- tetragonal SrNb2O5 [I-4m2]: r2SCAN meta-GGA ρ_calc 5.89 g/cc, energy relative to the most stable decomposition products 44 meV per atom, crystal binding energy relative to isolated atoms 6.59 eV atom⁻¹, electronic density of states at the Fermi level N(EF) 0.16 per eV per atom
- monoclinic Mn6Cu3Ga [C2]: r2SCAN meta-GGA net magnetization 0.38 μB per atom
- monoclinic Cu2Cd3O5 [P2_1/c]: r2SCAN+U E_form -1.11 eV atom⁻¹
- monoclinic Ba2MnAuTe2F3 [Cm]: r2SCAN+rVV10 E_form -2.39 eV atom⁻¹
- monoclinic CoWO3(CO3) [P2_1/c]: r2SCAN+U+rVV10 (remark: the magnetic order is undecided) largest local moment 2.63 μB, saturation magnetisation μ_0M_s 0.00 T, energy by which FM order is favored over the best competing order -4 meV per magnetic atom
- CuFeCrO3 [P-1]: r2SCAN+U net magnetization 0.00 μB per atom
- orthorhombic DyPtAu [Pnma]: r2SCAN meta-GGA mean atomic volume 20.3 Å³/atom
- CuNiO3 [R-3]: r2SCAN meta-GGA largest local moment 0.77 μB, saturation magnetisation μ_0M_s 0.26 T, magnitude of the spin polarisation of the Fermi-level density of states 100 %